Calculated properties

encounter complex for gas-phase conversion of MoOCl₄ and AlH(CH₃)₂ into MoH(O)Cl₃ and Al(CH₃)₂Cl by ligand exchange, multiplicity = 1
functional: ωB97X-D3(BJ)
entropy with respect to the infinitely separated reactants (298 K, 1 bar): -179.4 J/(mol K)
r(Mo–C) for the extra bond linking the two reactants: 2.62 Å
Mo-C Mayer bond order (extra bond between the reactants): 0.40
Hirshfeld charge of the first reactant fragment: 0.21 e

ReF₅···HF product complex formed by gas-phase abstraction from ReF₆ by atomic hydrogen, triplet state
functional: ωB97X-D3(BJ) (ωB97X-V for some structures)
entropy with respect to the infinitely separated reactants (298 K, 1 bar): -68.9 J/(mol K)